| compound | symmetry | system | experiment | functional | remark | result |
|---|---|---|---|---|---|---|
| gamma-Ni31Si12 | - | - | formation enthalpy -1850 kJ/mol | rev-vdW-DF2 | - | formation enthalpy -0.47 eV/atom |
| clean Rh(111) | - | Ru atom (in O3Ru; bonded to 3 O, and to Rh of the surface) of reacted RuO4 (split into O3Ru (on Rh) and O (on Rh)), 1.01 nm⁻² coverage | - | PBEsol ΔSCF on r²SCAN+rVV10 geometries | its lab check passed, but had no case like this; its calibration, in a metal, may not carry over; other products may be lower; less sure for a transition metal in a compound | BE(Ru 3d5/2) relative to the Fermi edge with single-line experimental calibration 281.74 eV |
| CF3COOH on hydroxylated monoclinic ZrO2(-111) with 4.5 bridging OH per nm² | - | coverage 0.75 per nm², reacted: split into C2O2F3 (on Zr) and H (on O), 1 O-H bond opened | - | r²SCAN+rVV10 | not checked against measurements; other products may be lower | reactive adsorption energy from the gas (negative if exothermic) -2.15 eV |
| a single Ru adatom on Ru(0001) | - | unreacted with the surface | - | r²SCAN+rVV10 | this method missed its lab check | binding energy relative to the free atom (positive = bound) 5.26 eV |
| zb-GaN:Zn,Hf with Zn on 25% and Hf on 25% of cation sites | - | 0 GPa, Ga24Zn12Hf12N48 quasirandom supercell, single configuration | - | DFT (PBEsol) | not checked against measurements | lattice parameter a 4.623 Å |
| gas-phase reaction Si(OCH3)3(CH2CH2CH3) + SiH(OSiH3)3 → Si(OCH3)2(CH2CH2CH3)(Si(OSiH3)3) + CH3OH | - | second reactant: a molecular model of a hydride; surface modeled: silica | - | PW6B95-D3(BJ)//ωB97X-D3(BJ) | not checked against measurements | Δ‡H at 298 K (singlet PES, referenced to separated reactants) 235.3 kJ mol⁻¹ |
| beta-Ga2O3 | C2/m | O-site C (C_{O}), O site (CN = 3, incl. 2 Ga_tet), net charge +4, off-site C after relaxation, interstitial-vacancy-pair-like | - | HSE06 hybrid DFT | - | interatomic distance between C and the closest of the oxygen atoms neighboring it or its unrelaxed position 1.25 Å; d(C–O) for the 2nd closest O neighboring C or its starting site 1.34 Å; interatomic distance between C and the closest of the gallium atoms neighboring it or its unrelaxed position 2.07 Å; d(C–Ga) for the 2nd closest Ga neighboring C or its starting site 2.64 Å; C–Ga distance for the 3rd nearest Ga atom among the neighbors of C and of its initial site 3.71 Å |
| gaseous GeCl3(NiPr2) | - | name: trichloro(diisopropylamino)germane | - | ωB97X-D3(BJ) | - | net Hirshfeld charge on the Ge atom 0.45 e; least positive Hirshfeld charge at a single Cl center -0.15 e; most positive Hirshfeld charge on a single Cl atom -0.13 e; Hirshfeld charge on the diisopropylamido ligand -0.05 e |